DFT results

Formula & Symmetry & System & Theory & Remark & Result \\
\hline
NbTiGe & I4/mmm, #139 & on the lattice of NbNiGe & DFT (r2SCAN) & - & mean NN distance 2.491 Å; Ti-site bond length averaged over the 12 nearest neighbours 2.662 Å \\
PtTe$_5$ & P2/m, #10 & +2.25% shear strain between [010] and [100] & DFT (r2SCAN) & - & mean NN distance 2.773 Å; shortest bond length from Pt to its first coordination sphere 2.720 Å; maximum first-shell bond length around platinum 2.738 Å \\
BaSrSn$_2$S$_4$ & P2/m, #10 & on the lattice of BaSrSn2Se4 & DFT (r2SCAN) & - & mean NN distance 3.102 Å; S-site bond length averaged over the 6 nearest neighbours 3.139 Å \\
YNiRh & P$\bar{6}$m2, #187 & on the lattice of YNiCu & DFT-PBEsol & - & mean NN distance 2.546 Å; Rh-site bond length averaged over the 3 nearest neighbours 2.342 Å \\
NaGdSe$_2$ & R$\bar{3}$m, #166 & -2.4% biaxial strain in the (0001) plane, other dimensions held & DFT-PBEsol & - & mean NN distance 2.867 Å; shortest bond length from Na to its first coordination sphere 2.950 Å; maximum first-shell bond length around sodium 2.950 Å \\
AcZn2VN4 & I-42m & +2% uniaxial strain along [001], other dimensions held & DFT (r2SCAN) & - & mean NN distance 1.986 Å; shortest bond length from Zn to its first coordination sphere 2.101 Å; maximum first-shell bond length around zinc 2.101 Å \\
L21 TaNi$_2$Ga & - & on the lattice of HfNi2Ga & DFT-PBEsol & - & mean NN distance 2.595 Å; Ta-site bond length averaged over the 8 nearest neighbours 2.595 Å \\
KInSi & P$\bar{6}$m2, #187 & on the lattice of KGaSi & DFT (r2SCAN) & - & mean NN distance 2.805 Å \\
TiNbAl$_4$ & F$\bar{4}$3m, #216 & on the lattice of LuNbAl4 & DFT-PBEsol & - & mean NN distance 2.773 Å; Ti-site bond length averaged over the 16 nearest neighbours 3.112 Å \\
HgSe & P3$_2$21, #154 & -2.25% uniaxial strain along [1-100] & hybrid DFT (HSE06) & doubtful: two programs disagree under PBEsol & mean NN distance 2.487 Å; shortest bond length from Se to its first coordination sphere 2.486 Å; maximum first-shell bond length around selenium 2.492 Å \\
WZrS$_2$Se$_2$ & P3m1, #156 & +1.6% biaxial strain in the (0001) plane, other dimensions held & r2SCAN+rVV10 & - & mean NN distance 2.548 Å; shortest bond length from Se to its first coordination sphere 2.582 Å; maximum first-shell bond length around selenium 2.673 Å \\
ordered Hf$_{0.5}$Zr$_{0.5}$O$_2$ & P$\bar{4}$m2, #115 & +1.5% shear strain between [001] and [110] & DFT (r2SCAN) & - & mean NN distance 2.062 Å; shortest bond length from Zr to its first coordination sphere 2.069 Å; maximum first-shell bond length around zirconium 2.071 Å \\